r2SCAN meta-GGA run on BaPdGe2 (R-3m), (11-20) surface, 12.8 Å film finished: surface formation energy = 0.70 J/m2